Calculated properties

We ran LDA on Bi substituting for S (BiS) (site 2 of 3) in hexagonal CuLa$_3$SiS$_7$ (space group P6$_3$) (site fraction 1/14) (remark: doubtful: the moment doesn't fit the electron count, so bands are partly filled on this k-mesh) and found that its net spin magnetisation per cell is 0.521 μB and its largest on-site spin moment is 0.241 μB. We ran r2SCAN on a neutral O vacancy (VO) (next to 1 Bi, 1 Ir and 1 Sc) in orthorhombic BiIrSc$_2$O$_8$ (space group Cmmm) (supercell of 24 atoms) (remark: not the ground state; doubtful) and found that its net spin magnetisation per cell is 4 μB. We ran optB88-vdW on Bi substituting for Mo (site 4 of 4) in Mo2S3Te (space group Pmm2) (1 in 8) (remark: doubtful) and found that its net spin magnetisation per cell is 0.224 μB and its largest on-site spin moment is 0.064 μB. We ran r2SCAN+rVV10 on a neutral native Hf interstitial (Hf$_{\mathrm{i}}$) in tetragonal HfCaLi$_2$F$_8$ (space group I-4) (supercell of 24 atoms) and found that its net spin magnetisation per cell is 2 μB and its largest on-site spin moment is 0.274 μB.